Calculated properties

When Na9PTe3 (Pm-3m) is calculated with PBEsol+D3(BJ) (remark: without LO-TO splitting), the highest-frequency Γ mode without LO–TO splitting is 288 cm⁻¹.